Compound & Symmetry & Case & Theory & Remark & Result \\
\hline
F at the bcc Mo Σ13 (431)[$\bar{1}$11] symmetric tilt boundary & - & one solute atom per 1.01 nm² & RPBE & the same calculation in r2SCAN missed its lab check & segregation energy from a substitutional site in bulk Mo (negative if bound) (most stable site) -2.11 eV \\
clean TiSi$_2$(001) with the C54 structure & - & HfCl4 adsorbed on a full inhibitor layer of 3-hexyne (bound by hexyne → C6H9* + H*; 2.6 per nm²), less one molecule per cell,, 1.57 nm² cell, gas at 10 Pa & transition-state theory on r²SCAN+rVV10 & not checked against measurements; the slab has a lower form; with estimated vibrations & log10 of the equilibrium fractional coverage by the intact molecule, ignoring reactions (250 °C) 0.0 \\
single Mo adatom on a free-standing pristine 1T-HfS$_2$ monolayer & - & - & rev-vdW-DF2 on r²SCAN+rVV10 geometries & the same calculation in r2SCAN+rVV10 missed its lab check; may not be converged & binding energy (at its deepest site, against the free atom, positive if bound) 4.15 eV; energy relative to the free atom (at the transition state for passing through) -1.62 eV \\
m-HfO$_2$ & - & F$_\text{O}$–H$_\text{i}$ pair, charge 0, at a 3-fold site of O, C1 symmetry, local vibrational mode: the 2nd highest of 3 & HSE06 at r²SCAN's lattice & - & harmonic wavenumber 1376 cm-1 \\
amorphous oxide with a metal composition of In:Ga:Zn = 4:2:3 & - & Ga atom (bonded to 4 O; 3.28 Å from the defect) at an O vacancy holding two H (charge 0; as two H on metals; the missing O was bonded to 3 In; nearest metals In at 1.9 Å, In at 2.2 Å, In at 2.3 Å, Zn at 2.9 Å and Zn at 3.2 Å) & r2SCAN & not checked against measurements; a learned potential made the glass; with the core hole its sign may differ & initial-state Ga 1s binding-energy shift (relative to its element's mean in the defect-free film) 0.04 eV; initial-state Ga 1s binding-energy shift (relative to the same atom without the defect) -0.08 eV \\
splitting of CoH(PF$_3$)$_2$* into co-products CoH(PF$_3$)* and PF$_3$* on the (0001) face of cobalt & - & - & harmonic transition-state theory on r²SCAN+rVV10//rev-vdW-DF2 & the same calculation in rev-vdW-DF2 missed its lab check on barriers; an earlier saddle may be higher; the saddle is mainly another motion than the bond's breaking & log10 of the forward rate constant in s⁻¹ (200 °C) 10.5; log10 of the forward rate constant in s⁻¹ (300 °C) 11.0; log10 of the forward rate constant in s⁻¹ (400 °C) 11.3 \\
P2O5-SiO2 glass with an atomic ratio Si:P of 8:1 (model composition Si$_{32}$P$_4$O$_{74}$) & - & reaction P=O + HF → P(F)-OH of one molecule with one P=O bond, at one 1.46 Å bond picked for a low transition state, with the attacked P bonded to 4 O, and the double bond's O to 1 P & PBE0-D3(BJ) on r²SCAN+rVV10 geometries & the same calculation in r2SCAN+rVV10 missed its lab check on reaction energies; the glass is a bond-switching model & reaction energy (from the free gas and the empty glass, negative if favourable) -0.03 eV \\
a free-standing (010) film of 5 cation layers cut from θ (C2/m) Al2O3 & - & indexed on a 11.8 × 2.9 × 5.6 Å cell, bare & r²SCAN+rVV10 & not checked against measurements & energy of the crystal that it was cut from relative to the bulk α (corundum, R-3c) phase 76.9 meV per cation \\
gaseous CuClBr & - & name: bromochlorocopper & ωB97X-D3(BJ) & - & Hirshfeld charge on the Cu atom 0.50 e; Hirshfeld charge on the Cl atom -0.29 e; Hirshfeld charge on the Br atom -0.21 e; Hirshfeld spin population on the Cu atom 0.52; Hirshfeld spin population on the Cl atom 0.20; Hirshfeld spin population on the Br atom 0.28 \\
amorphous In-Ga-Zn oxide (In:Ga:Zn = 3:2:1) & - & Zn atom (bonded to 4 O; 3.43 Å from the defect) at an O vacancy holding two H (charge +2; as one H on metal and a hydroxyl; the missing O was bonded to 2 In and 1 Zn; nearest metals In at 1.9 Å, Zn at 2.3 Å, In at 2.6 Å, Ga at 2.9 Å and Ga at 3.3 Å) & LAK on r²SCAN geometries & such values missed their lab check; a learned potential made the glass & quadrupole coupling C_Q of ⁶⁷Zn 29.9 MHz \\
gas-phase dissociation ZnMe2 → ZnMe + CH3 & - & - & B2GP-PLYP-D3(BJ)//ωB97X-D3(BJ) & not checked against measurements & bond dissociation energy at 0 K 3.08 eV \\
bare TiN(100) surface versus an amorphous SiO$_2$ surface with 4.1 OH per nm² & - & initial uptake of (1-ethyl-1,4-cyclohexadiene)(ethylbenzene)ruthenium after the inhibitor 3-hexyne (100 Pa; a layer with a one-molecule gap in each cell wherever it stays), precursor at 10 Pa & transition-state theory on rev-vdW-DF2//r²SCAN+rVV10 (no better than guessing on published processes) & this method missed its lab check on sticking probabilities; first steps on ideal surfaces, not a film's selectivity; one patch of a glass that a learned potential made; the limits are for a further step that takes 1 s or no time; the reference surface relaxed to a lower form; the slab has a lower form; this approach missed its lab check on selectivity; uptake on SiO2 is rough; uptake on TiN(100) is rough & lower limit of log10 of the uptake rate on TiN(100) over that on SiO2 (150 °C) -10.2; lower limit of log10 of the uptake rate on TiN(100) over that on SiO2 (250 °C) -8.2; lower limit of log10 of the uptake rate on TiN(100) over that on SiO2 (350 °C) -15.7; upper limit of log10 of the uptake rate on TiN(100) over that on SiO2 (150 °C) -4.1; upper limit of log10 of the uptake rate on TiN(100) over that on SiO2 (250 °C) -0.4; upper limit of log10 of the uptake rate on TiN(100) over that on SiO2 (350 °C) -8.5 \\
gaseous CF3NF2 & - & name: pentafluoromethylamine & r²SCAN-D4//ωB97X-D3(BJ) & not checked against measurements & adiabatic electron affinity (the anion is much stretched) 1.92 eV; anion vertical detachment energy (the anion is much stretched) 4.11 eV \\
single N-for-O substitution in an amorphous InGaZnO$_4$ model obtained by cooling at 3 K ps⁻¹ & - & at an O site originally bonded to Ga at 1.88 Å, Zn at 2.02 Å, Zn at 2.10 Å, In at 2.29 Å, Fermi level at the conduction band minimum, against ½N2 and ½O2 & HSE06 & a learned potential made the glass; not checked against measurements, and a related check on crystals missed; one site in one model; includes a lasting rearrangement of the glass & formation energy (charge +1) 4.77 eV \\
gas-phase reaction Mn(CF3)(CO)5 → Mn(CO)5 + CF3 & - & - & ωB97M(2)//PBE0-D3(BJ) & - & bond dissociation enthalpy at 298 K 251.1 kJ/mol \\
bare TiN(100) slab & - & reaction benzotriazole → C6H4N3* + H* (by N-H scission, with the H going to the surface's N), 1.16 nm² cell & RPBE//r²SCAN+rVV10 & r2SCAN+rVV10 missed its lab check on barriers & activation barrier (from the adsorbed state) 0.56 eV; transition-state energy (relative to the separated reactants) 0.78 eV \\
α-cristobalite SiO2(101) with 4.9 single silanols per nm² & - & C atom (in C8H13HfO; bonded to 3 H and Hf) of the adsorbed product of the step O-H* + Hf(MeCp)2Me(OMe) → O-Hf(MeCp)Me(OMe)* + MeCpH, coverage 0.61 per nm² & PBEsol ΔSCF on r²SCAN+rVV10 geometries & its lab check passed, but had no case like this; the product may have lower forms & core-level C 1s binding energy (from the vacuum level of the adsorbate-free surface, calibrated to one measured line) 288.69 eV \\
amorphous In-Ga-O with In:Ga = 1:5 & - & O atom (bonded to 3 Ga; 1.84 Å from the defect) at interstitial H (charge -1; as a hydroxyl; nearest metals Ga at 2.6 Å, Ga at 2.6 Å, In at 2.8 Å, Ga at 3.1 Å and Ga at 3.1 Å) & LAK on r²SCAN geometries & such values missed their lab check; a learned potential made the glass; metals trap two of the electrons, and in HSE06 such forms are almost never as stable as charge +1 & quadrupole coupling C_Q of ¹⁷O 4.34 MHz \\
β-Si$_3$N$_4$ & P6$_3$/m, No. 176 & S$_\text{N}$, 2c (on the threefold axis) N site, charge +1, no free-carrier scattering, 1e20 defects/cm³, averaged over directions & PBEsol (partly with r²SCAN force constants) + T-matrix and Boltzmann transport & the same calculation in r2SCAN missed its lab check on dopants that give free carriers; the defect's scattering is probably a little low; this method makes the pure crystal's conductivity far too high & added thermal resistivity at 300 K 3.9 m K/kW \\
Hf$_{0.5}$Zr$_{0.5}$O$_2$:Ce (Pca2₁, Ce on 6.25% of cation sites) & - & (111) film at +1% biaxial strain, one quasi-random Hf15Zr15Ce2O64 cell, single domain, axis 1 the long one and 3 along the polarization as counted from fluorite & r2SCAN & not checked against measurements & elastic constant C11 318 GPa; elastic constant C22 383 GPa; elastic constant C33 379 GPa; elastic constant C23 124 GPa; elastic constant C13 91 GPa; elastic constant C12 121 GPa \\
Rh & Fm-3m & in tension along [111], other stresses relaxed & r2SCAN & run without spin, though a magnetic state lies lower at the highest stress; past the first instability in r2SCAN & stiffness of the softest long-wavelength acoustic wave (at 10% tensile strain) 48.4 GPa; stiffness of the softest long-wavelength acoustic wave (at 17.5% tensile strain) 2.6 GPa \\
SrPt5 & P6/mmm & r2SCAN structure & PBEsol + Boltzmann transport with a constant relaxation time & the same calculation in r2SCAN missed its lab check on Hall coefficients for a constant mean free path; the mean Hall coefficient's sign depends on the scattering that is assumed & ordinary weak-field Hall coefficient at 295 K (negative if electron-like) (field along a) 0.462 ×10⁻¹⁰ m³/C; ordinary weak-field Hall coefficient at 295 K (negative if electron-like) (field along c) 2.32 ×10⁻¹⁰ m³/C; ordinary weak-field Hall coefficient at 295 K (negative if electron-like) (averaged over directions) 1.08 ×10⁻¹⁰ m³/C \\
tetragonal polymorph of ZrO$_2$ (P42/nmc) with 3.12% of its cation sites taken by Mg and 6.25% by Nb & - & stress-free, one quasi-random Zr29Nb2MgO64 cell & r²SCAN+rVV10 & - & mean Born effective charge of Nb 6.18 e; mean Born effective charge of Zr 5.46 e; mean Born effective charge of Mg 2.33 e; mean Born effective charge of O -2.70 e \\
diamond (C) & - & B$_\text{C}$, neutral, 1 unpaired electron & r2SCAN & rough, as its electronic state depends on the k-points & distance from B to C (the 3 nearest C) 1.57 Å; distance from B to C (the 4th nearest C) 1.61 Å \\